| compound | method | remark | activation barrier from the separately adsorbed reactants [eV] |
|---|---|---|---|
| Langmuir–Hinshelwood step AlI2* + Ti(N(CH3)2)2Cl2* → AlClI2* + Ti(N(CH3)2)2Cl* on the Al-terminated Al3Ti(110) facet | RPBE//rev-vdW-DF2 | further bonds break past the saddle | 0.67 |